Simulation summary

With HSE06+D3(BJ), we obtain for triclinic tetrathiafulvalene (C6H4S4) (remark: doubtful: the cell isn't fully relaxed) a mean electron effective mass of 2.33 electron masses.

Calculations on TlIBr6 (space group R-3m) with WC yield a formation energy of -0.4 eV per atom.

With r²SCAN, we obtain for SnInMgSb (space group P4mm) (-1.5% strain applied along the [001] axis) a volume of 26 Å³ per atom.

Calculations on Zn2Ni4Lu2La (space group C2/m) with r²SCAN yield a volume of 18 Å³ per atom.